Computed values

* bare cubic TaN(100), distorted, O atom (bonded to C, and to Ta of the surface) of intact adsorbed acetic acid, coverage 0.65 per nm²: r2SCAN+rVV10 (remark: the thin slab distorts; the surface is metastable, as it has a lower form; at best metastable, as a reacted form is lower) bond length O-C 1.34 Å, bond length O-Ta (to the surface) 2.08 Å, height above the adsorbate-free surface's top heavy atom 1.5 Å
* Ru(0001) (clean surface), O atom (bonded to C and Al, and to Ru of the surface) of intact adsorbed AlMe2(OiPr), adsorbed at an areal density of 0.99/nm²: r2SCAN+rVV10 (remark: at best metastable, as a reacted form is lower) bond length O-C 1.43 Å, bond length O-Al 1.77 Å, bond length O-Ru (to the surface) 2.19 Å, height above the adsorbate-free surface's top heavy atom 2.2 Å
* bare Si(100) p(2×2) surface with tilted dimers, O atom (in CO; bonded to C) of reacted W(CO)6 (split into C5O5W (on Si) and CO (on Si)), adsorbed at an areal density of 0.85/nm²: r2SCAN+rVV10 (remark: other products may be lower) bond length O-C 1.14 Å, height above the adsorbate-free surface's top heavy atom 1.9 Å
* gaseous tricarbonyl(methylcyclopentadienyl)manganese (Mn(MeCp)(CO)3), O atom (bonded to C; one of 3 alike), in the isolated-molecule limit: r2SCAN+rVV10 bond length O-C 1.15 Å